Calculated properties

Compound & Symmetry & Theory & Average atomic volume at the MLIP-relaxed geometry [Å³/atom] & MLFF formation energy at the MLFF-optimized geometry [eV per atom] & Energy relative to competing phases after MLIP-only relaxation [meV per atom] \\
\hline
cubic Fe12 N4 Sn1 & Im$\bar{3}$, No. 204 & a learned potential, which relaxed it where DFT didn't & 11.01 & 0.091 & 122 \\
tetragonal Ba2 Br1 O3 Tl1 & I4mm, No. 107 & a learned potential, which relaxed it where DFT didn't & 22.36 & -2.108 & 89 \\